Simulation summary

With PBEsol ΔSCF on r2SCAN+rVV10 geometries, we obtain for a surface As atom (bonded to 3 In, and to Mo of the adsorbate; 0.4 Å below the adsorbate-free surface's top heavy atom) beside the adsorbed product of the step MoO2Cl2 → MoO2Cl* + Cl* on clean InAs(110) surface (coverage 0.64 per nm²) (remark: its lab check passed, but had no case like this; its calibration, in a metal, may not carry over; the product may have lower forms) a binding energy Eb of the arsenic 3d5/2 level with respect to the vacuum level of the surface without adsorbates (calibrated to one measured line) of 45.93 eV.